Simulation summary

HSE06 on r2SCAN geometries run on non-crystalline InGaZnO₄ formed by cooling at 270 kelvin per picosecond, O atom (bonded to 4 Zn at 1.89 to 2.10 Å), defect-free quenched configuration #6 (remark: such values missed their lab check; a learned potential made the glass) finished: nuclear quadrupole coupling constant C_Q of ¹⁷O = -1.56 MHz
rev-vdW-DF2//r2SCAN+rVV10 run on amorphous HfO₂ surface with an OH density of 6.7 nm⁻², reaction O-H* + SiPh(OMe)3 → O-SiPh(OMe)2* + MeOH (SiPh(OMe)3 = trimethoxy(phenyl)silane), lateral cell area: 1.19 nm² (remark: r2SCAN+rVV10 missed its lab check on barriers; one patch of a glass that a learned potential made; the saddle covers only part of the step) finished: transition-state level, with the zero of energy at the separated reactants = -0.65 eV
PBEsol + non-self-consistent spin-orbit coupling on rescaled r2SCAN geometries run on Ta (Im3̄m, No. 229), self-supporting film (orientation (100), thickness 0.66 nm), 4 monolayers, 300 K, transport along [001] (remark: not checked against measurements) finished: ballistic conductance normalised to width = 7.49 G₀/nm, area-normalized ballistic conductance = 0.883 ×10¹⁵ S/m², area-normalized ballistic conductance relative to bulk = 0.474, conductivity ratio σ/σ_bulk assuming equal, constant relaxation times = 0.240
r2SCAN run on Cu (Fm3̄m, No. 225), Cu-site Pb at the (111) ESF finished: lead Bader net charge at the nearest site to the fault plane = 0.12 e, nearest-neighbour distance of Pb at the site closest to the fault plane = 2.632 Å, lead Bader net charge away from the fault (bulk-like site) = 0.13 e, Pb nearest-neighbour distance far from the fault plane = 2.633 Å, relaxation volume Ω_rel in the bulk-like region distant from the fault = 14.4 Å3
HSE06 run on GaN, interstitial Co atom, charge +2, spin 3/2, about C3v symmetry, nucleus: Ga with 4 N at 1.93 to 2.00 Å, 4.03 Å from the atom with the most spin, mean of 3 alike finished: ⁶⁹Ga quadrupolar coupling constant CQ = 20.2 MHz, EFG asymmetry parameter η = 0.14, atomic spin population (Voronoi partitioning) = 0.013 electrons, integrated s spin density inside the atomic PAW sphere = 0.004 electrons, atomic p spin population ρp (PAW sphere) = 0.009 electrons, d-projected spin magnetization within the atom's PAW sphere = 0.002 electrons
RPBE on rescaled r2SCAN geometries run on Ru (P6₃/mmc, No. 194), self-supporting film (orientation (101̄0), thickness 0.23 nm), 2-atomic-layer slab, Ru-terminated on both sides with an unrelaxed first interlayer spacing of 0.78 Å (remark: not checked against measurements; the relaxation wasn't fully converged) finished: energy ΔE above the bulk crystalline phase (T = 0 K) = 1.935 eV per atom, excess energy per unit nominal surface area at 0 K = 2.63 J m⁻²
PBEsol run on hexagonal wurtzite Zn₀.₆₇Mg₀.₃₃O with 4.17% oxygen deficiency in the form of uncompensated vacancies, zero external stress, random alloy modelled by one Zn₃₂Mg₁₆O₄₆ SQS (remark: not checked against measurements) finished: c-axis longitudinal acoustic velocity with piezoelectric stiffening = 6.31 km s⁻¹
RPBE//rev-vdW-DF2 run on the reaction MoF5* → MoF4* + F* on Mo(110) (remark: this method puts whole depositions too far uphill) finished: reaction energy relative to isolated adsorbed species, without coadsorbate interactions = -0.44 eV
HSE06 ΔSCF run on GaAs(110)–HfO₂ interface structure, mean line of the regular O atoms inside the amorphous HfO2 in a stack (remark: one small model of the interface) finished: O 1s line position on the binding-energy scale (GaAs VBM at zero, calibrated to one measured line) = 530.73 eV
HSE06 run on W_Ga + H near the interface of amorphous SiO₂ on amorphous InGaZnO₄, 2.7 Å deep in a-InGaZnO₄, measured from interface 1 (remark: one site in one model) finished: total spin magnetic moment (q = 0) = 2 μ_B, maximum on-site spin moment from Hirshfeld partitioning, on W, charge state 0 = 1.50 μ_B
r2SCAN + transition-state theory with a kT/h prefactor run on a regular O atom near the interface of amorphous HfO2 on amorphous In2O3, 1.6 Å into the amorphous In2O3 from interface 2, total charge +1, reaction: O-H → H on another O, sought towards the channel's middle (remark: one path at one site in one model; not checked against measurements) finished: decadic logarithm of the ZPVE-corrected rate constant of the reverse reaction in s⁻¹ at 125 °C = 7.0, decadic logarithm of the ZPVE-corrected rate constant of the reverse reaction in s⁻¹ at 400 °C = 9.6
PW6B95-D3(BJ)//ωB97X-D3(BJ) run on gas-phase formation of MoO₂(HCOO)F and HF from MoO₂F₂ and HCOOH by protonolysis (remark: the same calculation in ωB97M-V missed its lab check on transition metals' reaction enthalpies) finished: molar reaction enthalpy ΔrH at T = 298 K = 16.3 kJ mol⁻¹
r2SCAN with semicore states run on amorphous In-Ga-Zn-O (In:Ga:Zn = 3:1:2), O atom (bonded to 3 Ga at 1.86 to 1.93 Å), defect-free quenched configuration #3 (remark: such values missed their lab check; a learned potential made the glass) finished: nuclear quadrupole coupling constant C_Q of ¹⁷O = 6.17 MHz
HSE06 ΔSCF on r2SCAN geometries run on 2H-MoS2 (P63/mmc), O on S's site next to a vacancy of S, 2H polytype, at the measured lattice, charge 0, atom: Mo with 1 O at 2.04 Å and 4 S at 2.39 to 2.40 Å, 2.0 Å from the defect (remark: such values missed their lab check, which had only other elements) finished: Mo 3d core-level binding energy shift from the defect-free crystal = 0.12 eV
LDA on r2SCAN geometries run on SZn (P6₃mc, No. 186), (112̄0) inversion domain boundary with the IDB* structure, after in-plane rigid-body translation from the ideal configuration (remark: not checked against measurements) finished: fault energy per unit area = 211 mJ/m²
ωB97M-V/SMD//B3LYP-D4 run on first intermediate in the aqueous cleavage of the Si-H bond of Si(OH)3-H by OH⁻, 3 further explicit waters, etchant at 1 mol/L, associative path; at this point: adduct finished: Si-H Wiberg bond order (bond to the leaving group) = 0.74, partial charge on the central Si from IAO population analysis = 1.63 e, IAO atomic charge on the departing H atom = -0.34 e
B2GP-PLYP-D3(BJ)//ωB97X-D3(BJ) run on gas-phase dissociative ionization e⁻ + SnCl4(PMe3) → SnCl3(PMe3)⁺ + Cl + 2 e⁻ (remark: not checked against measurements) finished: thermochemical onset at 0 K = 9.56 eV
r2SCAN+rVV10 run on amorphous SiO₂ surface with an OH density of 4.1 nm⁻², (cyclopentadienyl)trimethoxohafnium adsorbed on a full inhibitor layer of (dimethylamino)trimethylsilane (bound by SiMe3(NMe2) + H* → SiC3H9* + C2H7N; 2.8 per nm²), less one molecule per cell,, lateral cell area: 1.45 nm² (remark: one patch of a glass that a learned potential made; the slab has a lower form) finished: closest Hf···O contact, Hf of the molecule to O of the surface = 3.37 Å, height of the precursor's Hf relative to the undisturbed layer's topmost non-H atom = 0.5 Å, net QTAIM (Bader) charge of the adsorbed species = 0.01 e
r2SCAN+rVV10 run on otherwise hydrogen-terminated Si(110) surface, reaction SnCl4(g) → SnCl3* + Cl* (dissociative adsorption) at two bonded surface atoms (bare Si and bare Si), 1.25 nm² slab cell finished: length of the newly formed Sn-Si bond in the product = 2.64 Å, length of the newly formed Cl-Si bond in the product = 2.08 Å
r2SCAN+rVV10//rev-vdW-DF2 run on CH3CH(CH3)NC(CH3)N adsorbed on Al-terminated θ-CuAl2(001) (remark: the same calculation in rev-vdW-DF2 missed its lab check) finished: E_f [CH₄(g)/NH₃(g)/H₂(g) reference] = 2.95 eV
ωB97X-D3(BJ) run on gaseous BOF2⁺, triplet, cation of: difluorooxoboron finished: ZPE = 0.287 eV
ωB97X-D3(BJ) run on transition state for the gas-phase protolysis reaction SiHCl₃ + HI → SiCl₃I + H₂, reaction path with 2S+1 = 1 finished: hydrogen–hydrogen separation in the developing bond = 0.93 Å, MBO(H–H) for the bond being formed = 0.41
r2SCAN run on InRuSc₂ (P4/mmm, No. 123), r2SCAN-optimized geometry finished: average Fermi velocity = 6.91 ×10⁵ m/s
r2SCAN run on amorphous indium zinc oxide with an atomic In:Zn ratio of 1:2, O atom (bonded to 2 In and 2 Zn; 2.73 Å from the defect) at interstitial H (charge -1; as H on metal; nearest metals In at 1.9 Å, In at 1.9 Å, In at 3.1 Å, Zn at 3.1 Å and Zn at 3.2 Å) (remark: such values missed their lab check; a learned potential made the glass; usually not the lowest form at this charge; the sign means little, as η is near 1) finished: nuclear quadrupole coupling constant C_Q of ¹⁷O = -2.14 MHz, EFG asymmetry parameter η = 0.92